Task: estimate the DFT-r2SCAN result for LuNiP (space group P6<sub>3</sub>/mmc).
Answer: bulk elastic modulus 140 GPa

Q: What does r2SCAN+U give for Co<sub>3</sub>V<sub>2</sub>O<sub>7</sub>(OH)<sub>2</sub> (space group P-3m1)?
A: The volume per atom is 13.5 Å³ per atom.

Q: What does DFT-r2SCAN give for K<sub>9</sub>Pb (space group P-6m2)?
A: The volumetric mass density is 1.29 g/cm^3, the formation energy ΔE<sub>cp</sub> relative to the most competing phases is 47 meV per atom, the E<sub>coh</sub> is 1.07 eV per atom and the DOS at the Fermi level is 0.67 per eV per atom.

Task: estimate the r2SCAN+D3 result for (N<sub>2</sub>S<sub>3</sub>)(AsF<sub>6</sub>)<sub>2</sub> (space group P1).
Answer: volume per atom 14.1 Å³ per atom

Q: What does DFT-r2SCAN give for Cu2(AsO4)F (space group C2/c)?
A: The maximum atomic magnetic moment μ<sub>max</sub> is 0.71 μ_B, the spontaneous magnetization is 0.00 T and the ferromagnetic stabilization energy relative to the lowest competing magnetic order is -15.5 meV per magnetic atom.

Q: What does DFT-r2SCAN give for Pr3Ta2N6 (space group I4/mmm)?
A: The volumetric mass density is 8.81 g/cm^3, the formation energy ΔE<sub>cp</sub> relative to the most competing phases is -95 meV per atom and the DOS at the Fermi level is 0.15 per eV per atom.

Task: estimate the DFT-PBE result for Cs2PbSe2 (space group C2/c).
Answer: volume per atom 45.0 Å³ per atom

Q: What does DFT-r2SCAN give for Rh<sub>2</sub>In<sub>11</sub> (space group Pm)?
A: The volume per atom is 25.7 Å³ per atom.

Q: What does r2SCAN, calibrated give for Fe2VO5 (space group C2/c) (element: Fe)?
A: The Fe-57 chemical isomer shift is 0.73 mm/s.

Task: estimate the DFT-r2SCAN result for EuHfO<sub>3</sub> (space group Imma).
Answer: volumetric mass density 9.27 g/cm^3, formation energy ΔE<sub>cp</sub> relative to the most competing phases 6 meV per atom and E<sub>coh</sub> 7.02 eV per atom

Q: What does DFT-r2SCAN give for geikielite (MgTiO3) (space group R-3)?
A: The ΔH<sub>f</sub> is -3.24 eV per atom.
Measurements on it find a formation enthalpy of -1572.6 kJ/mol (trigonal, 298 K).

Q: What does r2SCAN+rVV10 give for Pb2ScNbO6 (space group R3)?
A: The computed hydrostatic band-gap deformation potential (∂E<sub>g</sub>/∂ ln V) is 4.60 eV and the dE_g/dP is -39.2 meV per GPa.